Calculated properties

InCu$_7$O$_4$ (space group P2/m), +1.5% equibiaxial strain in (100) | DFT-PBE | strain energy per atom: 0.935 meV/atom | average in-plane stress (tensile positive): 0.773 GPa
briartite (Cu$_2$FeGeS$_4$), +1.6% strain applied along the [001] axis | SevenNet-0 (machine-learned potential) (remark: not the ground state) | strain energy per atom: 0.586 meV/atom | uniaxial stress (tension positive): 0.648 GPa